DFT results

crystal & system & functional & remark & barrier to migrate 10 Å from its lowest site [eV] \\
\hline
an extra Co atom in amorphous Nb2O5 & charge 0, mean over cells & HSE06 on r2SCAN geometries & not checked against measurements; a learned potential made the glass; charge or spin leaves the guest in some cells; an electronic state is unsure & 0.85 \\